Simulation summary

Formula	Symmetry	System	experimental value	Functional	Remark	Result
monoclinic CoPdSi2 (100) surface	No. 4	13.9-Å-thick slab	-	r2SCAN	-	work function Φ 4.71 eV
orthorhombic Ta4VC5 (010) surface	No. 71	6.6-Å-thick slab	-	PBEsol	-	work function Φ 3.68 eV
CdCl2-type CoCl2	-	-	ordered moment 3.1 μB (rhombohedral, for Co, neutron diffraction)	PBE+U	-	largest local magnetic moment (spin contribution) 2.653 Bohr magnetons
rhombohedral Hf2Zr2CN3 (11-20) surface	No. 160	4.8-Å-thick slab	-	r2SCAN	doubtful: it includes the strain energy of another functional's geometry	surface energy 3.22 J m⁻²
orthorhombic Fe2CoAg (110) surface	No. 47	4.3-Å-thick slab	-	PBE	-	work function Φ 4.49 eV
orthorhombic Ga2AlAsSb2 (010) surface	No. 44	4.2-Å-thick slab	-	HSE06	-	electron affinity χ 3.57 eV
trigonal Ge2PbC3	No. 156	nanosheet, 1 ML	-	LDA	doubtful	work function Φ 4.34 eV
tetragonal SrPd2AsP	No. 107	neutral native Sr interstitial, 25-atom cell, chemical potentials of the pure elements	-	PBEsol	-	ΔEf 3.52 eV
ZrMoS4	Cm	sheet, 2 layers	-	PBE	-	density of states within about 0.2 eV of the Fermi energy 0.565 states/eV per atom
TaW6	C2/m	-	-	PBEsol	-	shortest interatomic contact 2.722 Å
monoclinic HfZr5N6	No. 10	neutral N vacancy (site 4 of 4), 24-atom host supercell	-	PBEsol	-	density of states within about 0.4 eV of the Fermi energy 0.326 states/eV per atom
monoclinic Sn3V2O8	No. 5	nanosheet, 2-layer slab	-	rev-vdW-DF2	-	average nearest-neighbor distance 1.834 Å; thickness excluding van der Waals radii 11.58 Å; average interlayer spacing 6.704 Å
orthorhombic LiFe2ZnAs2 (110) surface	No. 51	5.8-Å-thick slab	-	PBE	doubtful	density of states within about 0.2 eV of the Fermi energy 0.935 states/eV per atom
rhombohedral Co2TiSnO6	No. 146	-	-	PBE+rVV10L	-	magnetic moment per atom 0.60 Bohr magnetons per atom
rhombohedral Nb2WMo2 (0001) surface	No. 166	4.6-Å-thick slab	-	PBE	-	density of states within about 0.2 eV of the Fermi energy 1.161 states/eV per atom
trigonal In2GaAs2Sb	No. 164	(0001) biaxial strain ε∥ = -0.8%, ordered-cell indexing	-	PBE	-	density of states within about 0.4 eV of the Fermi energy 0.485 states/eV per atom
trigonal Sn2Ge3Si3	No. 156	Mn substituting for Si (site 3 of 3), sublattice concentration 1/12	-	MACE-MPA-0 (machine-learned potential)	-	energy of substitution 1.09 eV
monoclinic Ru3RhCo2Al6 (100) surface	No. 10	18.6-Å-thick slab	-	r2SCAN	doubtful: it includes the strain energy of another functional's geometry	surface energy 2.53 J m⁻²
AlSb	F-43m	neutral Sb-on-Al antisite, 54-atom cell	-	PBEsol	-	average outward relaxation of the first-neighbor shell around the defect 0.245 Å; maximum atomic displacement in the host lattice 0.245 Å
trigonal Ga2AlSb3	No. 156	-	-	PBE+D3	-	computed E_LUMO − E_HOMO 0.070 eV
monoclinic Hf3Zr2S10	No. 12	-	-	HSE06@PBE	-	computed band gap 1.90 eV
rhombohedral Al5As4Sb	No. 160	-	-	PBEsol	without LO-TO splitting	ω_max(Γ) 379 cm⁻¹
rhombohedral NaInSe2 (11-20) surface	No. 166	5.9-Å-thick slab	-	PBEsol	-	surface energy 0.49 J m⁻²
TiNbGe4	Amm2	-	-	PET-OMat-S (machine-learned potential)	-	volume 16.6 Å³ per atom
Zr2Ti2NbN5	Immm	(010) surface, 6.6 Å film	-	PBEsol	-	average nearest-neighbor distance 2.113 Å; geometric slab thickness excluding atomic radii 4.586 Å; shortest interatomic contact 1.970 Å
tetragonal Ti4AgCu (110) surface	No. 123	6.2-Å-thick slab	-	r2SCAN+rVV10	-	work function Φ 4.08 eV
trigonal InGaSe2	No. 164	nanosheet, 3-layer slab	-	LDA	-	computed band gap 0.71 eV
tetragonal ErTaO4 (100) surface	No. 119	8.0-Å-thick slab	-	SevenNet-l3i5 (machine-learned potential)	-	surface energy 0.63 J m⁻²
monoclinic Pb6S5Se (010) surface	No. 12	12.6-Å-thick slab	-	RPBE	-	electron affinity χ 3.26 eV
tetragonal RbNaF2	No. 123	-	-	SevenNet-l3i5 (machine-learned potential)	-	ω_max(Γ) of the simulation cell 262.2 cm⁻¹
HfO2	Pca21	(100) surface, 7.8 Å film	-	PBEsol	-	surface energy 2.86 J m⁻²
MnNbC2	P63/mmc	(10-10) surface, 7.3 Å film	-	PBE	doubtful: it includes the strain energy of another functional's geometry	surface energy 1.97 J m⁻²